Simulation summary

Compound & Case & Functional & Distance from the Ar atom to its nearest neighbour, B (charge 0) [Å] \\
\hline
hexagonal BN & Ar interstitial defect & HSE06 & 2.56 \\